Computed values

compound & case & theory & remark & formation energy at the most stable site (charge +1) [eV] & formation energy at the most stable site (charge -1, counting only the hydride at -1) [eV] \\
\hline
H_i defect in amorphous Ga-Zn oxide, cation ratio Ga:Zn = 5:1 & structure 6, 174 atoms per cell, EF = EC, μ = ½E(H2) & DD-PBE0 & a learned potential made the glass; not checked against measurements & -0.35 & -0.38 \\